DFT results

BaIrNiCu [R3m], +1.6% biaxial strain in the (0001) plane by LDA → volume 20 Å³ per atom
AgIn2AsS2 [I-4m2], at 1 GPa by evGW@r2SCAN → calculated smallest direct gap 0.733 eV
ScZr2Al [P4/mmm] by r2SCAN → density of states within about 0.2 eV of the Fermi level 0.984 states/eV per atom, Drude plasma energy (mean over directions) 3.396 eV, Drude plasma energy (in the basal plane) 3.308 eV, Drude plasma energy (along c) 3.566 eV, resistivity times mean free path, ρλ (mean over directions) 14.62 10⁻¹⁶ Ω m², resistivity times mean free path, ρλ (in the basal plane) 14.79 10⁻¹⁶ Ω m²
CaMg2WO6 [R3] by r2SCAN+D3(BJ) → formation energy -2.9 eV per atom
MgAuF4 [P21/c] by SevenNet-l3i5 (machine-learned potential) (remark: without LO-TO splitting) → highest zone-center phonon 507 cm⁻¹
HfPbSe3Te [P3m1], +1.6% biaxial strain in the (0001) plane by r2SCAN+D3(BJ) (remark: without LO-TO splitting) → highest zone-center phonon 197 cm⁻¹
Al5N4Sb [I-4m2] by HSE06 → calculated band gap 0.0 eV
Ti4IrRh3Sb4 [P-43m] by r2SCAN → volume 19 Å³ per atom
TaNbCTe2 [C2/m] by HISS → calculated band gap 0.0 eV
Pt5S3Se5Te2 [P3m1], at 2 GPa by r2SCAN+D3(BJ) (remark: without LO-TO splitting) → highest zone-center phonon 314 cm⁻¹
InAl3PAs3 [Pmm2], -2% uniaxial strain along [010] by PET-MAD-S 1.6 (machine-learned potential) → volume 23 Å³ per atom
AuCu4Sn [F-43m] by PBEsol (remark: without LO-TO splitting) → highest zone-center phonon 319 cm⁻¹